Calculated properties

* bare siloxane-terminated α-quartz SiO<sub>2</sub>(0001), reaction Ta(NMe2)5 → Ta(NMe2)4* + NMe2* (dissociative adsorption), lateral cell size 1.44 nm²: r2SCAN+rVV10 (remark: another bond may react more easily; may be largely strain) post-reaction bond distance R(Ta-O) of the newly formed bond 2.08 Å, post-reaction bond distance R(N-Si) of the newly formed bond 1.71 Å
* amorphous In-Ga-Zn oxide (In:Ga:Zn = 5:1:3), O atom (neighbours Ga at 1.86 Å (which has 4 O), In at 2.11 Å (5 O), In at 2.29 Å (5 O), In at 2.53 Å (6 O); 2.48 Å from the defect) at interstitial H (charge -1; as H on metal; nearest metals Zn at 1.7 Å, In at 1.9 Å, Zn at 2.5 Å, Ga at 2.9 Å and In at 3.2 Å): r²SCAN (remark: not checked against measurements; a learned potential made the glass; usually not the lowest form at this charge; without the cell's charged background, about 0.2 eV higher per unit of positive charge; with the core hole its sign may differ) initial-state O 1s core-level shift (CLS) from the mean O binding energy in the defect-free film 0.26 eV, ΔE<sub>B</sub>(O 1s, initial state) with respect to the same site in the defect-free cell -0.71 eV
* amorphous multicomponent oxide with In, Ga and Zn cations in a mole ratio of 2:1:1, O atom (bonded to 4 In; to 3 In without the defect; 3.00 Å from the defect) at an O vacancy holding one H (charge +1; as H on metal; the missing O was bonded to 3 In; nearest metals In at 1.9 Å, In at 2.1 Å, In at 2.3 Å, In at 3.1 Å and Ga at 3.3 Å): LAK on r2SCAN geometries (remark: such values missed their lab check; a learned potential made the glass) NQCC C_Q for ¹⁷O 3.53 MHz
* a-Al<sub>2</sub>O<sub>3</sub>/a-SiO<sub>2</sub> stack, O atom (bonded to 2 Si at 1.73 to 1.77 Å and 1 Al at 1.81 Å; 3.3 Å from the defect's centre; 1.4 Å into the amorphous SiO2 from the interface) at an O vacancy with added H (charge +3; 0.6 Å into the amorphous Al2O3 from the interface) in a stack: PBEsol ΔSCF on HSE06 geometries (remark: atoms' shifts narrowly missed their lab check; one small model of the interface; includes a wider rearrangement of the stack; atoms move off their sites; the passivant doesn't stay bonded at the defect) defect-induced shift in the O 1s binding energy of the same atom 3.64 eV, O 1s initial-state shift referenced to the same atom without the defect 3.50 eV, final-state (screening) contribution to the O 1s binding energy shift relative to the same atom in the defect-free structure 0.14 eV
* the reaction SiH3CH3* → CH3* + SiH3* on Si-terminated tetragonal MoSi2(112) precovered with 16.9 F per nm², 1.24 nm² cell: harmonic transition-state theory on rev-vdW-DF2 (remark: this method missed its lab check on clean surfaces' barriers; the layer has a lower arrangement that the search missed; the surface itself rearranges; the layer rearranges into a higher form than its reference, and a lower one may exist; may include a further rebuilding of the surface) log10 of the reactive sticking probability at 300 °C, assuming no blocking by the layer -33.5
* MgZnSe<sub>2</sub> (P-4m2, no. 115), Au substitutional on Zn (AuZn), alloy with an ordered atomic arrangement: DD-RSH-CAM (remark: this method missed its lab check) highest thermodynamically stable charge state 1 e, lowest stable charge state -1 e
* AlN, B–N defect pair (B<sub>Al</sub>–N<sub>i</sub>), charge 0, spin 1/2, about Cs symmetry, nucleus: Al with 5 N at 1.92 to 2.07 Å, 2.07 Å from the atom with the most spin: PBEsol on HSE06 geometries ²⁷Al C<sub>Q</sub> 1.86 MHz, net spin within the atom's Voronoi cell -0.001 electrons
* amorphous InGaZnO<sub>4</sub> cooled from the melt at 3 K/ps, H atom (neighbours In at 1.77 Å (which has 3 O), Ga at 1.94 Å (4 O); nearest O at 2.30 and 2.65 Å) at an O vacancy with one H 2.5 Å away (charge 0; as H on metal; the missing O was bonded to 3 In; the metals nearest to the vacant site are In at 2.1 Å, In at 2.1 Å, In at 2.2 Å, Zn at 2.9 Å and Ga at 3.5 Å): HSE06 on r2SCAN geometries (remark: a learned potential made the glass; it may ionize in a larger cell; this form is never the stable one in HSE06) l = 0 component of the spin population in the atom's PAW augmentation sphere 0.026 electrons
* Si<sub>2</sub>Cl<sub>6</sub> adsorbed on the CH<sub>3</sub>-precovered Si-terminated TaSi<sub>2</sub>(10-12) surface (6.5 CH<sub>3</sub>/nm²), lateral cell area: 1.53 nm²: optB88-vdW//rev-vdW-DF2 (remark: the same calculation in rev-vdW-DF2 missed its lab check on clean surfaces; the surface itself rearranges) ΔE<sub>ads</sub> (negative for stable adsorption) -0.68 eV, change in adsorbate binding energy from the clean surface (positive = weakened, negative = strengthened) -0.01 eV
* the reaction Ni(CH2CHCH2)2* → Ni(CH2CHCH2)(CH2CCH2)* + H* on Ni-terminated δ-Ni2Si(100) (axes b < a < c) precovered with 5.7 Cl per nm², 1.05 nm² cell: rev-vdW-DF2 (remark: this method missed its lab check on clean surfaces' barriers; the layer rearranges into a higher form than its reference, and a lower one may exist; DFT didn't follow the whole path) forward barrier E<sub>a</sub>,fwd, referenced to the adsorbed reactant 1.13 eV, transition-state energy relative to the gas-phase reactant -0.55 eV
* amorphous Ga-Zn mixed oxide with a molar Ga-to-Zn ratio of 1:1, 21 O atoms (those within 4 Å of the defect) at an O vacancy with one H 3.9 Å away (charge -1; as H on metal; the missing O was bonded to 3 Ga; the metals nearest to the vacant site are Ga at 1.3 Å, Ga at 1.5 Å, Zn at 1.8 Å, Zn at 3.2 Å and Zn at 3.3 Å): r²SCAN (remark: not checked against measurements; a learned potential made the glass; metals trap two of the electrons; without the cell's charged background, about 0.2 eV higher per unit of positive charge) average O 1s XPS binding-energy shift (initial-state approximation, referenced to the same atoms without the defect) -0.16 eV
* CdTe, Tc substitutional on Cd (TcCd), total magnetic moment 4 μB for q = +1 and 5 μB for q = 0: DD-r2SCAN + one-dimensional multiphonon theory with HSE06 coupling (remark: the spin is unsure; from an extrapolated curve; near or past the s-wave limit, so it only shows fast capture; such values missed their lab check badly, and real capture can be far faster) direct multiphonon hole capture cross-section at 300 K, charge state 0 1.1e-13 cm²
* bare rutile SnO2(110), band of the Hf-Cl stretch of Cl bonded to Hf (one mode per cell) at the reacting site after the step HfCl4 → HfCl3* + Cl*, 1.3 nm² cell: GGA-PBEsol (remark: the product may have lower forms) average bond length for the stretching mode 2.303 Å
* shorted thin-film capacitor of wurtzite-structured Al<sub>0.67</sub>Sc<sub>0.33</sub>N(0001) with Ti-terminated TiN(111) as top and bottom electrodes, 8-cation-plane film with zigzag chains of the minority cation, rock-salt TiN strained to the film lattice, abrupt single-domain model, top interface with Nb substituted for the electrode's first-plane metal, P directed away from it: RPBE on r2SCAN+rVV10 geometries (remark: the same calculation in HSE06 missed its lab check; the electrode is strained by up to 5.6%) electron barrier height for polarization directed away from the interface 0.63 eV, conduction-band offset from the electrode Fermi level (P toward the interface) 1.60 eV, hole Schottky barrier height with polarization pointing away from the interface 2.42 eV, hole Schottky barrier height with polarization pointing toward the interface 1.45 eV
* polar orthorhombic (Pca21) Hf<sub>0.5</sub>Zr<sub>0.5</sub>O<sub>2</sub> with Lu on 6.25% of the cation sites and compensating vacancies on 1.56% of the O sites, film orientation (111), biaxial strain -2%, one Hf<sub>15</sub>Zr<sub>15</sub>Lu<sub>2</sub>O<sub>63</sub> SQS, switching path: uniform, via Pbcm, oxygen through the cation planes: GGA-PBEsol (remark: the same calculation in r2SCAN+rVV10 missed its lab check; real films switch at far lower fields) E<sub>c</sub>,int from the path's maximum slope, forward direction 16.6 MV/cm, intrinsic coercive field from the maximum slope of the switching path, backward 15.1 MV/cm
* amorphous multicomponent oxide with In, Ga and Zn cations in a mole ratio of 1:3:6, Zn atom (bonded to 4 O; 2.70 Å from the defect) at interstitial H (charge -1; as a hydroxyl; nearest metals Zn at 2.3 Å, Zn at 2.3 Å, Zn at 2.6 Å, Zn at 2.7 Å and In at 2.8 Å): HSE06 on r2SCAN geometries (remark: such values missed their lab check; a learned potential made the glass; metals trap two of the electrons, and in HSE06 such forms are almost never as stable as charge +1) ⁶⁷Zn quadrupole coupling constant (C_Q) -19.5 MHz
* Pca2₁ HfO<sub>2</sub> with Ca on 6.25% and Ta on 12.5% of the cation sites, no applied stress, random alloy modelled by one Hf<sub>26</sub>Ta<sub>4</sub>Ca<sub>2</sub>O<sub>64</sub> SQS, single-domain, axis convention: 1 the longest axis, 3 parallel to P on the fluorite-referenced branch: DFT-LDA (remark: not checked against measurements) stiffness coefficient C11 395 GPa, stiffness coefficient C22 403 GPa, stiffness coefficient C33 399 GPa, stiffness coefficient C23 140 GPa, stiffness coefficient C13 134 GPa, stiffness coefficient C12 159 GPa
* the reaction Al(EtCp)(CH3)2* → Al(CH3)2* + (EtCp)* on Al/Ru-terminated RuAl(110): r2SCAN+rVV10//rev-vdW-DF2 (remark: the same calculation in rev-vdW-DF2 missed its lab check; an adsorbate's ring lies on the surface, and has nearly left its metal; the slab's lower magnetic state isn't used; further bonds break past the saddle) forward barrier E<sub>a</sub>,fwd, referenced to the adsorbed reactant 0.19 eV
* gaseous HfH2F2, name: difluorodihydridohafnium: binary-encounter-Bethe (BEB) theory on G0W0 levels//ωB97X-D3(BJ) (remark: not checked against measurements) peak value of the total electron ionisation cross-section Q<sub>ion</sub> 7.23 Å², electron energy at the ionization cross section maximum 89 eV
* IM3 of Si–O bond cleavage by F⁻(aq), Si(OSiH<sub>3</sub>)F<sub>2</sub>–OSiH<sub>3</sub> model cluster of SiO<sub>2</sub>, 6 further explicit waters, etchant at 1 mol/L, associative path; at this point: adduct: B3LYP-D4/C-PCM Si(central)–O(leaving) bond length 1.750 Å
* elementary step Ru(acac)2(CO)<sub>2</sub>(ads) → Ru(acac)(CO)<sub>2</sub>(ads) + acac(ads) on CH<sub>3</sub>-precovered Ru(0001) (5.0 CH<sub>3</sub>/nm²), 1.59 nm² cell, acac: acetylacetonate: rev-vdW-DF2 (remark: this method missed its lab check on clean surfaces' barriers; the clean surface's value is doubtful) ΔE<sub>TS</sub> relative to the clean surface (gas-phase reference for both) 2.07 eV
* polar orthorhombic (Pca21) HfO2 with Ca on 3.12% of the cation sites and Nb on 6.25% of the cation sites, stress-free, one quasi-random Hf29Nb2CaO64 cell, uniform polarization reversal with the polar and spacer layers swapping roles: r2SCAN+rVV10 average anion displacement during polarization switching, measured against the cations 0.575 Å, mean effective charge of an anion over its switching displacement -1.96 e
* bare Rh(111), ordered monolayer of the carboxylic acid C7H5F9O2 (R-COOH → RCOO* + ½ H2, R = 1H,1H,2H,2H-perfluorohexyl), 2.68 molecules per nm², 1 per cell: optB88-vdW on rev-vdW-DF2 geometries (remark: not checked against measurements) monolayer formation energy per molecule from the uncoated substrate and the vapor (negative values favorable) -1.57 eV
* HfZrO4 (Pc), W on Hf's site next to interstitial O, polar orthorhombic phase, Hf and Zr in alternate (001) planes, charge +2, at a 3-fold site of O, C1 symmetry, local vibrational mode: the only one, mainly a stretch of O-O: HSE06 at r2SCAN's lattice (remark: its lab check passed, but had no case like this) harmonic vibrational wavenumber 1065 cm-1
* an α-In2Se3-type monolayer of AlGaSSe2 (Se-Al-S-Ga-Se from the bottom), the polar form is the one with its fourfold metal below, in a form that is polar, but stacked as AbBaC, on its own relaxed lattice: GGA-PBEsol (remark: not checked against measurements) total-energy difference E − E(polar) 3.68 meV per 5-atom cell
* the reaction Ir(C2H4)2(Cp)* → Ir(C2H4)(Cp)* + C2H4* on Ir(111) precovered with 5.0 O per nm², 1.61 nm² cell: r2SCAN+rVV10//rev-vdW-DF2 (remark: the same calculation in rev-vdW-DF2 missed its lab check on clean surfaces' barriers; any barrier to entering the layer is left out) transition-state energy relative to the gas-phase reactant 0.04 eV
* MgZnO<sub>2</sub> (Pmc2<sub>1</sub>, no. 26), Pb substitutional on Zn (PbZn), alloy with an ordered atomic arrangement: DD-RSH-CAM (remark: a further charge may be stable) highest thermodynamically stable charge state 2 e, lowest stable charge state 0.00 e
* gaseous SeCl(NH2), name: amidochloroselenium: binary-encounter-Bethe (BEB) theory on Hartree-Fock orbitals with an ωB97M-V threshold (remark: this method missed its lab check) peak value of the total electron ionisation cross-section Q<sub>ion</sub> 9.64 Å²
* 4H-SiC (P63mc), Cd on Si's site, 4H polytype, hexagonal (h) Si site, charge +1, 3 unpaired electrons, no free-carrier scattering, 1e20 defects/cm³: r2SCAN + T-matrix and Boltzmann transport (remark: this method missed its lab check on dopants that give free carriers; the defect's scattering is probably a little low; leaves out scattering by the defect's spin or reorientation) mean phonon scattering rate at 2 THz due solely to defect-induced IFC changes 0.33 ns⁻¹, mean phonon scattering rate at 3 THz due solely to defect-induced IFC changes 1.7 ns⁻¹, mean phonon scattering rate at 4 THz due solely to defect-induced IFC changes 6.1 ns⁻¹, mean phonon scattering rate at 6 THz due solely to defect-induced IFC changes 79 ns⁻¹, mean phonon scattering rate at 8 THz due solely to defect-induced IFC changes 130 ns⁻¹, mean phonon scattering rate at 12 THz due solely to defect-induced IFC changes 84 ns⁻¹
* amorphous multicomponent oxide with In, Ga and Zn cations in a mole ratio of 2:1:2, In atom (bonded to 5 O; 2.96 Å from the defect) at interstitial H (charge +1; as a hydroxyl; nearest metals In at 2.6 Å, In at 2.7 Å, Ga at 2.7 Å, In at 2.8 Å and In at 3.0 Å): HSE06 on r2SCAN geometries (remark: such values missed their lab check, which had only other elements; a learned potential made the glass) ¹¹⁵In quadrupolar coupling constant C_Q -183 MHz
* amorphous Ga-Zn oxide (Ga:Zn = 1:2), Ga atom (bonded to 4 O; 3.80 Å from the defect) at interstitial H (charge -1; as a hydroxyl; nearest metals Zn at 2.5 Å, Ga at 2.5 Å, Zn at 2.6 Å, Zn at 2.7 Å and Zn at 3.0 Å): HSE06 on r2SCAN geometries (remark: such values missed their lab check; a learned potential made the glass; metals trap two of the electrons, and in HSE06 such forms are almost never as stable as charge +1; includes a lasting rearrangement of the glass) quadrupole interaction constant C_Q of the ⁷¹Ga nucleus 16.9 MHz
* adsorbed Si<sub>2</sub>H<sub>6</sub> on Mo(321) with preadsorbed I at 5.4 atoms/nm², lateral cell area: 1.11 nm²: optB88-vdW//rev-vdW-DF2 (remark: the same calculation in rev-vdW-DF2 missed its lab check on clean surfaces; the layer rearranges into a higher form than its reference, and a lower one may exist; an adsorbed state may be short-lived; it may split as it lands) ΔE<sub>ads</sub> (negative for stable adsorption) -0.72 eV, change in adsorbate binding energy from the clean surface (positive = weakened, negative = strengthened) 1.81 eV